According to DFT-r2SCAN, Ca2PI [R-3m] has a ΔEf of -1.6 eV per atom. According to DFT-r2SCAN, a neutral Sr vacancy in SrCeO3 [Pnma] has a vacancy-induced change in total magnetic moment of 0.00 Bohr magnetons. At the r²SCAN0 level, Rb16Hg7CrF32 [P4/mmm] shows a density ρ of 5.09 g cm⁻³ and a signed distance to the hull of all other phases (positive above) of 47 meV per atom. At the DFT-r2SCAN level, MgGeTeO6(0001) [P-31c] (remark: may be polar) shows a surface formation energy of 2.3 J m⁻². According to DFT-r2SCAN, CaY16Zn7S32(310) [P-43m] has a surface formation energy of 0.7 J m⁻². According to r²SCAN+rVV10, bromotrifluoromethane [P2_1/c] has a total magnetic moment per atom of 0.0 Bohr magnetons per atom. At the DFT-r2SCAN level, LaMn2Si2 [I4/mmm] shows a shear modulus of 68 GPa and an elastic modulus of 161 GPa. According to DFT-r2SCAN, the (112) surface of YAu2 [I4/mmm] has a surface formation energy of 1.2 J m⁻². According to DFT-HSE06, Bi16SnO19(SO3)7 [P1] has a theoretical smallest valence-to-conduction band separation at the same k-point of 3.75 eV, a theoretical band gap including spin-orbit coupling of 3.08 eV, a density ρ of 7.54 g cm⁻³ and a signed distance to the hull of all other phases (positive above) of 90 meV per atom. At the r²SCAN+rVV10 level, Nb14S5 [Pnma] shows a ΔEf of -0.7 eV per atom. At the the study of doping limits (r²SCAN+rVV10, against HSE06's band edges) level, RbEr2Cu3Se5 [Cmcm] shows an n-type doping limit below the conduction band minimum of 1.22 eV, an E_pin(p-type) − E_VBM of -0.09 eV and a lower of the n-type and p-type doping limits of -0.09 eV. At the DFT-r2SCAN level, Rb5NdO4 [Pmmn] shows an optical dielectric constant calculated with r2SCAN of 2.91. According to PBE0, Ag8Pt(BC4N4)7(CN)4 [Cm] has a ΔEf of 0.3 eV per atom. According to r²SCAN+rVV10, a neutral Te vacancy in Ag2CdSiTe4 [I-42m] has a vacancy-induced change in total magnetic moment of 0.00 Bohr magnetons. According to DFT-r2SCAN, TiRh7 [Fm-3m] has a cell volume per atom of 14 Å³/atom. At the DFT-r2SCAN level, MgBe2N2 [P-3m1] shows a lowest E_f (antisite pair) of 3.57 eV. At the DFT-r2SCAN level, Dy2AlS [Cmcm] shows a density ρ of 7.00 g cm⁻³, a signed distance to the hull of all other phases (positive above) of 8 meV per atom and a density of states at the Fermi energy of 0.43 per eV per atom. At the DFT-HSE06 level, Mg2TeO5 [Cmcm] shows a theoretical band-gap energy of 4.3 eV. According to the study of doping limits (r²SCAN, against HSE06's band edges), Mg2WO5 [Cmcm] has an E_pin(p-type) − E_VBM of 2.02 eV and an n-type doping limit below the conduction band minimum of -0.34 eV. At the DD-RSH-CAM with spin-orbit coupling level, cadmium hafnate [Pnma] shows a theoretical band-gap energy of 5.0 eV. In experiments on AlPO4 (phase not stated), the density is 2.59 g/cm³ (288 to 298 K). According to r²SCAN+rVV10, aluminum phosphate [I-4] has a density ρ of 2.29 g cm⁻³, a signed distance to the hull of all other phases (positive above) of 21 meV per atom and a cohesive energy of 5.97 eV per atom. According to BEEF-vdW, on RPBE's structures, Nb2O2F3(100) [C2/c] has a H adsorption energy (BEEF-vdW) of 0.46 eV. According to r²SCAN+rVV10, LaYbSe3(011) [Cmcm] has a surface formation energy of 0.7 J m⁻². According to DFT-r2SCAN, Sc5CN4(001) [I4/m] has an E_vac − EF of 4.2 eV. According to DFT-HSE06, Al7BN8 [Cm] has a theoretical band-gap energy of 5.1 eV. According to an optimally tuned hybrid (PBE-based, with a spin-orbit correction), Ba3Lu2O6 [I4/mmm] has a theoretical direct–fundamental bandgap difference (optimally tuned hybrid functional) of 0.00 eV. According to r²SCAN+rVV10, Na2HgSiSe4(100) [I-42m] has a surface formation energy of 0.3 J m⁻². According to DFT-r2SCAN, CrV15Si8O56 [P1] has a cell volume per atom of 13 Å³/atom. At the DFT-HSE06 level, HgZnGeS4 [I-4] shows a theoretical smallest valence-to-conduction band separation at the same k-point of 2.42 eV and a theoretical band gap including spin-orbit coupling of 2.39 eV. At the r²SCAN+rVV10 level, tribarium silicate(100) [I4/mcm] shows a surface formation energy of 0.9 J m⁻². At the DFT-r2SCAN level, a Vac_Ir^{0} center in Mn2Ir [Cmcm] shows a vacancy-induced change in total magnetic moment of 0.25 Bohr magnetons. At the DFT-r2SCAN level, the (100) surface of MgPd2Sn2 [Pmmn] shows a surface formation energy of 0.9 J m⁻².